{"formula": "HfZrO4", "sg": "Pc", "case": "Ta on Hf's site, an ordered alloy", "xc": "PBE0", "metastable trap level Et − Ev (-1/-2) [eV]": 5.63}
{"formula": "ordered Ga₀.₁₂₅Al₀.₈₇₅N", "sg": "No. 8", "case": "Er substituting for Ga", "xc": "r2SCAN with HSE06 band edges", "emission FWHM at 300 K for electron capture in charge state +1 [eV]": 0.53}
{"formula": "Cu₂CdSiSe₃S", "sg": "No. 8", "case": "Cu vacancy, in the growth that favours it most", "xc": "r2SCAN with HSE06 band edges", "formation energy (EF = Eg/2) [eV]": 0.19}
{"formula": "Cu2O", "sg": "Pn-3m", "case": "vacancy of O next to interstitial H", "xc": "r2SCAN", "remark": "the atom fills the vacancy", "binding energy Eb (V_{O}⁰ + Hᵢ⁺¹ ⇌ (V_{O}-Hᵢ)⁺¹, positive means attraction) [eV]": 0.47}